{"compound": "B2O3", "space_group": "P32, trigonal", "method": "the Bethe-Salpeter equation (on r2SCAN's bands)", "S1 exciton binding energy (BSE) [eV]": 1.076, "splitting between the lowest singlet and the lowest bright exciton [meV]": 11, "energy difference ΔE between the first non-dark singlet state and the lowest singlet state [meV]": 0.000, "exciton singlet–triplet splitting [meV]": 212.6}